Calculated properties

At the DFT (PBEsol) level, CsCu<sub>2</sub>Br<sub>3</sub> [#63] (+1% strain along [010], no Poisson relaxation) shows a m<sub>e</sub>* of 0.31 m0.
According to PW91, Zn<sub>2</sub>TeSe [#156] has a m<sub>e</sub>* of 0.08 m0.
At the DFT-LDA level, LiNbO<sub>3</sub> [#12] (biaxial ε<sub>∥</sub> = -2.25%, (010) plane) (remark: doubtful) shows a m<sub>e</sub>* of 1.41 m0.
At the DFT (r2SCAN) level, Ga<sub>2</sub>AlBN<sub>4</sub> [#6] shows a m<sub>e</sub>* of 0.31 m0.
According to DFT-LDA, GaAlO3 [Cm] has a m<sub>e</sub>* of 0.33 m0.
At the DFT (PBE) level, LiAuO [#139] shows a m<sub>e</sub>* of 0.55 m0.
According to PBE+D3(BJ), Mo<sub>2</sub>Se<sub>3</sub>Te [#156] (+1% uniaxial deformation along [11-20]) (remark: doubtful) has a m<sub>e</sub>* of 0.54 m0.
According to DFT-LDA, Cs<sub>2</sub>Ge<sub>2</sub>Cl<sub>3</sub>Br<sub>3</sub> [#8] (sheared by +0.75% between the [001] and [010] axes) (remark: doubtful: the gap is so narrow that the bands may be inverted) has a m<sub>e</sub>* of 0.09 m0.
According to DFT (PBEsol), InGa<sub>2</sub>N<sub>3</sub> [#8] has a m<sub>e</sub>* of 0.10 m0.
At the DFT-LDA level, Na₃AlCSe [Ima2, no. 46] (biaxially strained by +2% in the (001) plane) shows a m<sub>e</sub>* of 0.16 m0.
According to DFT (PBE), a sheet of Pt2ZrTiS8 (remark: doubtful) has a m<sub>e</sub>* of 0.51 m0.
According to DFT (PBE), Pb<sub>4</sub>S<sub>2</sub>SeTe [#6] (biaxial ε<sub>∥</sub> = +2.25%, (100) plane) (remark: doubtful: the gap is so narrow that the bands may be inverted) has a m<sub>e</sub>* of 0.40 m0.
At the GFN1-xTB (tight binding) level, WMo<sub>3</sub>S<sub>4</sub>Se<sub>4</sub> [#6] (biaxial ε<sub>∥</sub> = -1%, (001) plane) (remark: doubtful: it relaxed to a cell whose proportions differ from the given one's by over 8%) shows a m<sub>e</sub>* of 0.92 m0.
At the DFT (PBE) level, Na<sub>2</sub>ZnSiO<sub>4</sub> [#7] (biaxial ε<sub>∥</sub> = -2.4%, (001) plane) shows a m<sub>e</sub>* of 0.42 m0.
At the GLLB-SC level, OsSb2 [Pnnm] (-1% uniaxial strain along [100]) shows a m<sub>e</sub>* of 0.69 m0.
At the GFN1-xTB (tight binding) level, WMo<sub>3</sub>S<sub>3</sub>Se<sub>5</sub> [#156] (biaxial ε<sub>∥</sub> = +3%, (0001) plane) shows a m<sub>e</sub>* of 0.85 m0.
At the GFN1-xTB (tight binding) level, MoSSe [Cm] (+1.5% biaxial strain in the (100) plane) (remark: doubtful: it relaxed to a cell whose proportions differ from the given one's by over 8%) shows a m<sub>e</sub>* of 0.83 m0.
At the DFT (PBEsol) level, CuScSSe [#25] shows a m<sub>e</sub>* of 0.96 m0.
At the DFT (r2SCAN) level, sulvanite-type Cu3TaSe4 [P-43m] (+2.4% uniaxial strain along [111]) shows a m<sub>e</sub>* of 1.06 m0.
According to DFT (PBE), Sn2AlTaO6 [P4/mmm] (remark: doubtful) has a m<sub>e</sub>* of 0.43 m0.
At the rev-vdW-DF2 level, ZrPtS<sub>4</sub> [#164] shows a m<sub>e</sub>* of 0.54 m0.
At the DFT (r2SCAN) level, LaSc<sub>4</sub>InN<sub>6</sub> [#12] shows a m<sub>e</sub>* of 0.46 m0.
According to DFT (PBEsol), Ge<sub>3</sub>Si<sub>3</sub>N<sub>8</sub> [#174] (biaxial ε<sub>∥</sub> = +1.5%, (0001) plane) has a m<sub>e</sub>* of 0.35 m0.
According to DFT-LDA, ScYAl<sub>2</sub>O<sub>6</sub> [#164] (at 2.5 GPa) has a m<sub>e</sub>* of 0.45 m0.
According to DFT (r2SCAN), Be<sub>2</sub>Zn<sub>3</sub>S<sub>4</sub>Se [#160] has a m<sub>e</sub>* of 0.43 m0.
According to r²SCAN+rVV10, B2O3 [R-3c] (+2% biaxial strain in the (0001) plane) has a m<sub>e</sub>* of 0.64 m0.
According to DFT (PBE), YTaO<sub>4</sub> [#115] (remark: doubtful) has a m<sub>e</sub>* of 0.70 m0.
At the DFT (PBE) level, Pb<sub>2</sub>ScTaO<sub>6</sub> [#25] shows a m<sub>e</sub>* of 0.32 m0.
According to GLLB-SC, Hf2Pt2S7Se [Cm] has a m<sub>e</sub>* of 0.42 m0.
According to PBE+D3(BJ), BeBrCl [Ima2] (+2% uniaxial strain along [001], other dimensions held) has a m<sub>e</sub>* of 0.40 m0.
According to DFT (PBE), ZrSi<sub>2</sub>O<sub>6</sub> [#5] has a m<sub>e</sub>* of 0.64 m0.
According to SCAN, Ga3AlAs4 [I-42m] (+2% uniaxial strain along [100]) has a m<sub>e</sub>* of 0.06 m0.